- a single Cu adatom at a B step (with a triangular microfacet), with Ge in every second site of its edge, of Cu(111): r²SCAN+rVV10 (remark: the added element's arrangement is assumed) distance to the nearest Cu atom (at the step's foot) 2.36 Å, Bader charge (at the step's foot) 0.05 e, magnitude of its Hirshfeld spin moment (at the step's foot) 0.00 μB